Calculated properties

compound  system  method  remark  Bader charge of Ru (ground state) [e]  Bader charge of Ru (with the core hole, counting its charge) [e]
Ru(0001) with a quarter monolayer of atomic oxygen adsorbed at hcp hollows in a (2×2) arrangement  surface Ru atom (bonded to 9 Ru, and to S of the adsorbate; 0.9 Å below the adsorbate-free surface's top heavy atom) beside reacted SF4 (split into F3S (on Ru) and F (on Ru)), coverage = 0.99/nm2  r2SCAN on r2SCAN+rVV10 geometries  other products may be lower  0.01  -0.29
clean (110)-oriented RuAl surface  surface Ru atom (bonded to 6 Al and 4 Ru, and to Si of the adsorbate; 0.1 Å above the adsorbate-free surface's top heavy atom; one of 2 alike) beside intact adsorbed SiCl2, coverage = 1.00/nm2  r2SCAN on r2SCAN+rVV10 geometries  at best metastable, as a reacted form is lower  -1.84  -1.70